crystal  system  theory  ⟨dNN⟩ [Å]  slab thickness d between the centres of the outermost atoms [Å]  shortest interatomic distance [Å]
NiAs-type chromium monotelluride(11-20) surface  8.1 Å film  PBEsol  2.693  6.371  2.667